Calculated properties

Formula & Symmetry & System & Functional & Remark & Result \\
\hline
InPS & C2/m, monoclinic & - & r2SCAN+D3(BJ) & - & B$_{0}$ 22 GPa \\
K2Ta2Se3S & P3m1 & - & MS-B86bl & doubtful & average electron effective mass 0.75 m₀ \\
SrCu$_{3}$Ge$_{4}$O$_{12}$ & Im-3, cubic & (001) plane strained biaxially by +2% & HSEsol & - & computed energy band gap 3.15 eV \\
Al6NP4As & P3m1 & at 6 GPa & PBEsol & - & median optical excitation energy 4.871 eV \\
Ca$_{4}$SnSiO$_{8}$ & Cmmm, orthorhombic & - & rigid-ion Morse (force field) & without LO-TO splitting & highest optical phonon frequency at Γ 976 cm^-1 \\
Pb3Sn2O7 & R-3c & - & PBEsol & - & directionally averaged hole effective mass (harmonic mean) 3.053 m₀ \\
MgNi$_{5}$Sn & P4/mmm, tetragonal & - & HSE06 & - & volume 13.3 Å3/atom \\
WMoC & Pca2$_{1}$, orthorhombic & +0.8% uniaxial strain parallel to [001] & MACE-MPA-0 (machine-learned potential) & - & volume 12.6 Å3/atom \\